r2SCAN+U+rVV10 predicts that MnInCl<sub>3</sub> [Pm-3m] has a formation energy from the elements of -1.35 eV per atom.
r²SCAN gives GdTiMoN<sub>4</sub> [Cmc2<sub>1</sub>] an elastic shear modulus of 138 GPa and a Young's modulus of 337 GPa.